DFT results

TaPtSi [F-43m]
functional: PBEsol
lowest Γ-point phonon frequency excluding acoustic modes (imaginary reported as negative): 169.5 cm⁻¹

cesium peroxide [Immm, No. 71], +1% biaxial strain in the (100) plane
functional: PBEsol
lowest Γ-point phonon frequency excluding acoustic modes (imaginary reported as negative): 68.87 cm⁻¹
relative permittivity εr (electronic contribution, averaged over directions): 3.267
directionally averaged long-wavelength refractive index: 1.808

PbSeO3 [P21/m], +1.6% biaxial strain in the (001) plane
functional: r²SCAN+rVV10
lowest Γ-point phonon frequency excluding acoustic modes (imaginary reported as negative): 53.83 cm⁻¹

YSbSe₃ [Immm, No. 71]
functional: MACE-MPA-0 (machine-learned potential)
remark: doubtful: it relaxed to a cell whose proportions differ from the given one's by over 8%
lowest Γ-point phonon frequency excluding acoustic modes (imaginary reported as negative): -103.0 cm⁻¹

Ge₃Si [P-6m2, No. 187], -3% uniaxial strain along [0001]
functional: PET-OMAD-S (machine-learned potential)
lowest Γ-point phonon frequency excluding acoustic modes (imaginary reported as negative): 49.53 cm⁻¹

Pb2HgS2Te [P3m1]
functional: PBEsol
lowest Γ-point phonon frequency excluding acoustic modes (imaginary reported as negative): 27.93 cm⁻¹

GaB₂N₂P [P3m1, No. 156], at 5 GPa
functional: LDA
lowest Γ-point phonon frequency excluding acoustic modes (imaginary reported as negative): 149.4 cm⁻¹

CdZn4O5 [R3m]
functional: SevenNet-0 (machine-learned potential)
lowest Γ-point phonon frequency excluding acoustic modes (imaginary reported as negative): 40.80 cm⁻¹